Calculated properties

- HfNbTi3C5 in I4mm, (110) surface, 4.4 Å film: HSE06 hybrid DFT work function φ 3.4 eV
- SrGaAlSe₄ in P4/nbm, tetragonal, (101)-oriented surface, 7.2 Å slab: BEEF-vdW conduction band minimum below the vacuum level 3.9 eV
- Mo-W-Rh compound Mo<sub>3</sub>WRh<sub>8</sub> in Cm: WC (remark: doubtful: it includes the strain energy of another functional's geometry) formation energy referenced to the Cmcm phases of MoRh<sub>2</sub> and WRh<sub>2</sub> -0.437 meV atom⁻¹
- potassium nitride (KN<sub>3</sub>) in R-3m, (11-20) surface plane, 10.3 Å thick: GGA-PBEsol ionization energy 4.8 eV
- HgAl2S4 in I-4, neutral Al vacancy (site 1 of 2), 35-atom cell: r2SCAN meta-GGA computed largest E<sub>g</sub> near the Fermi energy 1.403 eV, computed occupied-unoccupied gap 0.031 eV
- lanthanum tungsten oxide (La<sub>2</sub>WO<sub>6</sub>) in Pmn2<sub>1</sub>, (010) surface plane, 8.8 Å thick: HSE06 hybrid DFT surface formation energy 0.6 J/m2
- Zr-Mo-Rh compound Zr<sub>5</sub>MoRh<sub>4</sub> in P4/mmm, (110) surface plane, 9.3 Å thick: r2SCAN meta-GGA surface formation energy 1.7 J/m2
- Au-In-Sn compound Au<sub>2</sub>In<sub>6</sub>Sn in P-3m1: GGA-PBEsol atomic volume 25 Å^3/atom
- barium copper silicide (BaCu<sub>2</sub>Si) in P6<sub>3</sub>/mmc, (10-10) surface plane, 10.7 Å thick: DFT-LDA work function φ 2.4 eV
- Hf-Zr-In compound Hf<sub>3</sub>ZrIn<sub>3</sub> in P6<sub>3</sub>/m, (0001) surface plane, 12.5 Å thick: HSE06 hybrid DFT work function φ 4.2 eV
- YScAsSe in R3m, V<sub>Y</sub><sup>0</sup>, 52-atom host supercell, chemical potentials taken from the elemental phases: r2SCAN meta-GGA formation energy 2.5 eV
- Hf<sub>2</sub>NbZr<sub>3</sub>GeSi<sub>2</sub> in Amm2: optB88-vdW (remark: doubtful: it includes the strain energy of another functional's geometry) E<sub>form</sub> -0.6 eV/atom
- MgGaNO in Pca2<sub>1</sub>, (100) surface plane, 11.2 Å thick: HISS computed band gap 3.5 eV
- scandium indium aluminum nitride (Sc<sub>2</sub>InAlN<sub>4</sub>) in P4mm: HISS computed band gap 1.8 eV
- VOF3 in P21/c, sheet, 1 layer: r2SCAN meta-GGA ionization energy 10.3 eV
- RhAu8 in I4/mmm, (001) surface, 8.1 Å film: GGA-PBEsol electronic DOS in a window of about ±0.2 eV centered on the Fermi energy 0.639 states/eV per atom
- mcbirneyite (Cu3V2O8), boron on the copper site (5-fold site), 1 of 6 replaced: EV93 (remark: doubtful: the moment doesn't fit the electron count, so bands are partly filled on this k-mesh) total magnetic moment per cell 3.384 μ_B, largest local spin magnetic moment μ<sub>spin</sub> 0.594 μ_B
- Zn2SiO4-V in Imma, Cu substituting for Zn (site 2 of 3), 1 in 8: AM05 (remark: doubtful: it includes the strain energy of another functional's geometry) substitutional energy 2.5 eV
- Sc3NiGa3Si2 in P31m, neutral Ni-on-Si antisite, 27-atom cell: PBEsol+DMFT highest long-lived on-site d-electron moment in the paramagnetic (PM) phase 0.044 μ_B, highest instantaneous on-site magnetic moment of the d electrons 1.011 μ_B
- zirconium tin selenide (ZrSnSe<sub>4</sub>) in P2<sub>1</sub>/m, two-dimensional crystal, number of layers: 1: TASK hole effective mass (harmonic mean over directions) 0.320 m0
- VPd7 in I4/mmm, (100) surface, 5.8 Å film: r²SCAN+rVV10 net magnetic moment μ 0.1 Bohr magnetons per atom
- scandium copper telluride (Sc<sub>4</sub>CuTe) in P2<sub>1</sub>/m, I<sub>Te</sub>, 1 in every 4 substituted: r²SCAN+SOC electronic DOS in a window of about ±0.4 eV centered on the Fermi energy 0.944 states/eV per atom
- ZnInGaSe<sub>3</sub>Te in P1, Zn<sub>i</sub><sup>0</sup>, cell size N<sub>atoms</sub> = 35: HSE06 hybrid DFT computed largest E<sub>g</sub> near the Fermi energy 1.708 eV, computed occupied-unoccupied gap 0.000 eV
- β-Ba<sub>2</sub>TiO<sub>4</sub>, Cs<sub>Ba</sub> (6-fold site), 1 in every 8 substituted: PBEsol+SOC total magnetic moment per cell 1 μ_B, largest local spin magnetic moment μ<sub>spin</sub> 0.377 μ_B, largest single-atom μ<sub>orb</sub> (magnitude) 0.001 μ_B
- Pt-Ag compound Pt<sub>7</sub>Ag<sub>5</sub> in P2/m, (100) surface plane, 11.9 Å thick: r2SCAN meta-GGA work function φ 5.2 eV
- YBiO4 in P2/c: r²SCAN+D3(BJ) E<sub>form</sub> -2.3 eV/atom
- platinum nickel silicide (Pt<sub>6</sub>Ni<sub>5</sub>Si) in Cmmm, (010) surface plane, 5.8 Å thick: r2SCAN meta-GGA net magnetic moment μ 0.5 Bohr magnetons per atom
- Sr<sub>2</sub>Pd<sub>6</sub>BSi in R-3m, La<sub>Sr</sub>, 1 in every 8 substituted: r2SCAN meta-GGA a-axis lattice constant 5.907 Å, c-axis length 17.95 Å, avg. dopant–NN distance (22 neighbors) 3.515 Å, relative change in volume per atom -0.050 %
- ZrSHCl in R3m: rev-vdW-DF2 hole effective mass (harmonic mean over directions) 0.873 m0
- Ag-Al compound Ag<sub>4</sub>Al in C2/m, Zn<sub>Ag</sub>, 1 in every 24 substituted: r2SCAN meta-GGA substitutional energy 0.0 eV
- HgSn3SbAs in P21/m, (010) surface, 4.1 Å film: GGA-PBEsol (remark: doubtful) work function φ 4.4 eV
- CaCu3O4 in Cmmm: r²SCAN+D3(BJ) largest local spin magnetic moment μ<sub>spin</sub> 0.572 μ_B